First-principles data

According to LAK on r²SCAN geometries, a Zn atom (bonded to 4 O; 2.16 Å from the defect) at an O vacancy holding two H (charge 0; as two H on metals; the missing O was bonded to 2 In and 1 Zn; nearest metals In at 2.0 Å, In at 2.1 Å, Zn at 2.2 Å, Ga at 2.9 Å and Zn at 3.3 Å) in amorphous phase of InGaZnO₄ (3 K/ps quench) (remark: such values missed their lab check; a learned potential made the glass; the sign means little, as η is near 1) has a ⁶⁷Zn quadrupolar coupling constant C_Q of 30.9 MHz.